Calculated properties

| Compound | Space group | System | Method | Remark | Result |
|---|---|---|---|---|---|
| Sc5SiTe5 | #2 | neutral Sc-on-Te antisite (ScTe) (site 1 of 3), 33-atom simulation cell | r2SCAN | - | average outward breathing displacement of the defect's nearest neighbours -0.002 Å; greatest distance moved by any host atom 0.093 Å |
| (11-20)-oriented AgAl4Ge2Y surface | #166 | d_slab = 10.5 Å | LDA | doubtful: it includes the strain energy of another functional's geometry | surface energy 1.19 J/m² |